First-principles data

DFT (PBEsol) run on Ti diffusion along the Σ9 (221)[1-10] symmetric tilt grain boundary in fcc Al (remark: the same calculation in r2SCAN missed its lab check) finished: diffusion barrier of the Ti_AlV_Al pair along [1-10] = 1.22 eV, diffusion barrier of the Ti_AlV_Al pair along [11-4] = 1.22 eV, Em of the Ti interstitial/interstitialcy along [1-10] = 0.68 eV, Em of the Ti interstitial/interstitialcy along [11-4] = 1.00 eV